the study of doping limits (r²SCAN, against HSE06's band edges) gives Al2Si6C7O (Pmc21) a p-type doping limit above the valence-band top of 0.17 eV, a n-type doping limit below the conduction-band bottom of 1.40 eV and a lower doping limit of 0.17 eV.
the study of doping limits (r²SCAN, against HSE06's band edges) gives Sr<sub>12</sub>Ge<sub>3</sub>SiO<sub>8</sub> (P4<sub>2</sub>/nmc) a p-type doping limit above the valence-band top of 0.01 eV.
the study of doping limits (r²SCAN+rVV10, against HSE06's band edges) gives ordered MgSe<sub>0.5</sub>S<sub>0.5</sub> (P-6m2) a p-type doping limit above the valence-band top of -0.33 eV and a n-type doping limit below the conduction-band bottom of 0.67 eV.
the study of doping limits (r²SCAN, against HSE06's band edges) gives copper thiophosphate (Pmn2<sub>1</sub>) a p-type doping limit above the valence-band top of -1.15 eV and a n-type doping limit below the conduction-band bottom of 1.11 eV.
the study of doping limits (r²SCAN, against HSE06's band edges) gives 2H-AlAuO<sub>2</sub> a p-type doping limit above the valence-band top of -2.04 eV and a n-type doping limit below the conduction-band bottom of 1.18 eV.
the study of doping limits (r²SCAN, against HSE06's band edges) gives Bi2Sn2O7 (Cc) a p-type doping limit above the valence-band top of 1.61 eV and a n-type doping limit below the conduction-band bottom of 0.66 eV.
the study of doping limits (r²SCAN, against HSE06's band edges) gives Zn<sub>4</sub>PS<sub>2</sub>I (I-4) a p-type doping limit above the valence-band top of 0.98 eV, a n-type doping limit below the conduction-band bottom of 1.16 eV and a lower doping limit of 0.98 eV.
the study of doping limits (r²SCAN+rVV10, against HSE06's band edges) gives Sn2O3 (Pca21) a p-type doping limit above the valence-band top of -0.01 eV, a n-type doping limit below the conduction-band bottom of -0.10 eV and a lower doping limit of -0.10 eV.
the study of doping limits (r²SCAN+rVV10, against HSE06's band edges) gives Sc<sub>2</sub>CdTe<sub>4</sub> (Fd-3m) a p-type doping limit above the valence-band top of -0.40 eV and a n-type doping limit below the conduction-band bottom of -0.64 eV.
the study of doping limits (r²SCAN, against HSE06's band edges) gives Mo<sub>2</sub>HgCaO<sub>8</sub> (I-4) a p-type doping limit above the valence-band top of 1.55 eV and a n-type doping limit below the conduction-band bottom of 0.25 eV.
the study of doping limits (r²SCAN, against HSE06's band edges) predicts that cubic barium tin oxide (Pm-3m) has a p-type doping limit above the valence-band top of 0.80 eV and a n-type doping limit below the conduction-band bottom of -1.70 eV.
the study of doping limits (r²SCAN, against HSE06's band edges) predicts that AlLiC (F-43m) has a p-type doping limit above the valence-band top of 0.59 eV and a n-type doping limit below the conduction-band bottom of -0.31 eV.
the study of doping limits (r²SCAN, against HSE06's band edges) gives Zn<sub>2</sub>La<sub>2</sub>SbAsO<sub>2</sub> (P2/m) a p-type doping limit above the valence-band top of -0.84 eV and a n-type doping limit below the conduction-band bottom of 0.64 eV.
the study of doping limits (r²SCAN+rVV10, against HSE06's band edges) predicts that MoW<sub>6</sub>Si<sub>14</sub>N<sub>28</sub> (R3) has a p-type doping limit above the valence-band top of -2.09 eV, a n-type doping limit below the conduction-band bottom of -0.41 eV and a higher doping limit of -0.41 eV.
the study of doping limits (r²SCAN, against HSE06's band edges) predicts that Ga<sub>2</sub>InP<sub>3</sub> (Cc) has a p-type doping limit above the valence-band top of -0.53 eV, a n-type doping limit below the conduction-band bottom of -0.08 eV and a higher doping limit of -0.08 eV.
the study of doping limits (r²SCAN, against HSE06's band edges) gives Mg7Cu8CdP8 (Pm) a p-type doping limit above the valence-band top of -0.78 eV and a n-type doping limit below the conduction-band bottom of 0.10 eV.
the study of doping limits (r²SCAN+rVV10, against HSE06's band edges) gives RbSb (P2<sub>1</sub>/c) a p-type doping limit above the valence-band top of -0.56 eV.
the study of doping limits (r²SCAN+rVV10, against HSE06's band edges) predicts that Zn<sub>2</sub>Cd<sub>2</sub>MgSe<sub>5</sub> (I-4m2) has a p-type doping limit above the valence-band top of -0.14 eV, a n-type doping limit below the conduction-band bottom of -0.36 eV and a higher doping limit of -0.14 eV.
the study of doping limits (r²SCAN, against HSE06's band edges) gives LiCu2SbO4 (C2/c) a p-type doping limit above the valence-band top of -0.13 eV and a n-type doping limit below the conduction-band bottom of -0.15 eV.
the study of doping limits (r²SCAN, against HSE06's band edges) predicts that ZnTeO4 (P21/c) has a p-type doping limit above the valence-band top of 1.21 eV and a n-type doping limit below the conduction-band bottom of -0.75 eV.
the study of doping limits (r²SCAN, against HSE06's band edges) gives ordered Ba<sub>0.5</sub>Sr<sub>0.5</sub>O<sub>2</sub> (C2/m) a p-type doping limit above the valence-band top of -0.16 eV and a n-type doping limit below the conduction-band bottom of 2.11 eV.
the study of doping limits (r²SCAN+rVV10, against HSE06's band edges) predicts that Sr<sub>3</sub>Tl<sub>2</sub>O<sub>4</sub> (P-3m1) has a p-type doping limit above the valence-band top of 0.70 eV, a n-type doping limit below the conduction-band bottom of 0.22 eV and a lower doping limit of 0.22 eV.
the study of doping limits (r²SCAN, against HSE06's band edges) predicts that GaKTe<sub>2</sub> (I4/mcm) has a p-type doping limit above the valence-band top of -0.41 eV and a n-type doping limit below the conduction-band bottom of -0.01 eV.
the study of doping limits (r²SCAN, against HSE06's band edges) predicts that zinc silicon phosphide (Pca2<sub>1</sub>) has a p-type doping limit above the valence-band top of -0.04 eV, a n-type doping limit below the conduction-band bottom of 0.12 eV and a higher doping limit of 0.12 eV.